DFT results

With LDA, we obtain for ScRh2CuB in P4/mmm, #123 an E_form of -0.55 eV per atom.